CaPd$_{4}$Bi$_{12}$ (space group Im$\bar{3}$)
functional: r2SCAN+rVV10
bulk elastic modulus: 71 GPa

Pd3Cu3B (space group Fd-3m)
functional: r²SCAN
bulk elastic modulus: 185 GPa

CsCu$_{2}$Sc$_{3}$Te$_{6}$ (space group C2/m)
functional: r2SCAN+rVV10
bulk elastic modulus: 39 GPa

Ba$_{4}$As$_{2}$O (space group P2$_{1}$/m)
functional: r2SCAN+rVV10
bulk elastic modulus: 27 GPa

Ca$_{2}$ZnIn$_{2}$ (space group C2/m)
functional: r²SCAN
bulk elastic modulus: 43 GPa

Ag$_{2}$CdGeS$_{4}$ (space group I$\bar{4}$2m)
functional: r²SCAN
bulk elastic modulus: 62 GPa

ScZnGa$_{2}$ (space group P4/mmm)
functional: r²SCAN
bulk elastic modulus: 90 GPa

Hf$_{2}$ZrSe$_{6}$ (space group C2/m)
functional: r2SCAN+rVV10
bulk elastic modulus: 33 GPa

NaCl-type PaC
functional: r²SCAN
bulk elastic modulus: 180 GPa

TaV$_{2}$Te$_{6}$ (space group C2/m)
functional: r2SCAN+rVV10
bulk elastic modulus: 30 GPa

Sn$_{6}$Te$_{5}$Se (space group C2/m)
functional: r2SCAN+rVV10
bulk elastic modulus: 48 GPa

KTbS$_{2}$ (space group R$\bar{3}$m)
functional: r2SCAN+rVV10
bulk elastic modulus: 50 GPa

Nb$_{2}$Mn$_{3}$Si (space group P6$_{3}$/mmc)
functional: r²SCAN
bulk elastic modulus: 180 GPa

Sc$_{8}$C$_{2}$N$_{3}$ (space group C2/m)
functional: r²SCAN
bulk elastic modulus: 124 GPa

MgRu2O8 (space group P1)
functional: r2SCAN+rVV10
bulk elastic modulus: 15 GPa

Sc$_{3}$NiAu$_{2}$ (space group P4/mmm)
functional: r²SCAN
bulk elastic modulus: 116 GPa